First-principles data

crystal	symmetry	functional	result	experiment
monoclinic In2S2Br	C2/m	HSE06	calculated E_g (direct) 2.31 eV	-
trigonal SnNaS	P-3m1	HSE06	calculated E_g (direct) 0.09 eV	-
monoclinic lithium indium chloride	C2/m	HSE06	calculated E_g (direct) 4.92 eV	-
rhombohedral BaCO3 (barium carbonate)	R3m	HSE06	calculated E_g (direct) 6.77 eV	-
trigonal CdNb2O6 (cadmium metaniobate)	P-3	HSE06	calculated E_g (direct) 4.91 eV; D_calc 5.68 g/cm3; formation energy ΔE_cp relative to the most competing phases 32 meV/atom	CdNb2O6 (Pbcn): density 5.93 g/cm³ (single crystal, 290 K)
rhombohedral Y(NH2)3 (yttrium amide)	R3c	r2SCAN+D3	calculated E_g (direct) 3.13 eV	-
AlPO4	Cmcm	HSE06	calculated E_g (direct) 7.39 eV	-
rhombohedral PtYI	R-3m	HSE06	calculated E_g (direct) 0.95 eV; calculated E_g (with SOC) 0.79 eV	-